Calculated properties

amorphous SiO2 with 4.1 Si-CH3 per nm², one impact of a neutral 25 eV H atom, incident along the normal, on a line that passes 0.98 Å from H 1.2 Å above the top and 1.54 Å from H 1.4 Å above the top, slab at 0 K, depths below the host's highest atom, negative above it
functional: r²SCAN molecular dynamics
remark: one trajectory, not a mean; a learned potential made the glass
distance from the projectile to the nearest atom at 5.7 fs: 1.47 Å
distance from the projectile to the nearest atom at 6.6 fs: 1.58 Å
distance from the projectile to the nearest atom at 11.2 fs: 2.00 Å
distance from the projectile to the nearest atom at 15.9 fs: 1.15 Å
distance from the projectile to the nearest atom at 17.5 fs: 0.97 Å
distance from the projectile to the nearest atom at 19.3 fs: 0.85 Å